Simulation summary

Within DFT (r2SCAN), Fe<sub>2</sub>NiZn (P4/mmm) is found to have a total magnetic moment per atom of 1.5 μB/atom.
Co (Im-3m) was studied in rSCAN, where its total magnetic moment per atom equals 1.9 μB/atom. In experiments on it, the saturation moment per atom is 1.41 μB (bcc).